Computed values

With DFT (r2SCAN), we obtain for O vacancy in amorphous In–Ge–O with a cation ratio In:Ge of 5:1 (averaged over sites) (remark: a learned potential made the glass; probably too shallow; leaves out levels buried in the valence band, so may be too shallow; some of its traps are shallow in r2SCAN, and may ionise in a larger cell) an Ed − EC (filled KS defect level), q = 0 of -0.56 eV.
Calculations on the V_O+H complex in a-SnZnO with Sn:Zn = 1:1 (averaged over sites) with HSE06 (relaxed in HSE06) (remark: a learned potential made the glass; not checked against measurements; leaves out levels buried in the valence band, so may be too shallow; some of its traps are shallow in r2SCAN, and may ionise in a larger cell) yield an Ed − EC (filled KS defect level), q = -1 of -1.01 eV.
With hybrid DFT (HSE06), we obtain for an O vacancy in amorphous In-Mg oxide (In:Mg = 5:1) (mean over sites) (remark: a learned potential made the glass; probably too shallow; leaves out levels buried in the valence band, so may be too shallow; some of its traps are shallow in r2SCAN, and may ionise in a larger cell) an Ed − EC (filled KS defect level), q = 0 of -0.68 eV.
Calculations on O vacancy in amorphous In–Sn–O with a cation ratio In:Sn of 9:1 (averaged over sites) with DFT (r2SCAN) (remark: a learned potential made the glass; probably too shallow; leaves out levels buried in the valence band, so may be too shallow; some of its traps are shallow in r2SCAN, and may ionise in a larger cell) yield an Ed − EC (filled KS defect level), q = 0 of -0.22 eV.
With hybrid DFT (HSE06), we obtain for O vacancy in amorphous In–Al–O with a cation ratio In:Al of 2:1 (averaged over sites) (remark: a learned potential made the glass; probably too shallow; leaves out levels buried in the valence band, so may be too shallow; some of its traps are shallow in r2SCAN, and may ionise in a larger cell) an Ed − EC (filled KS defect level), q = 0 of -1.06 eV.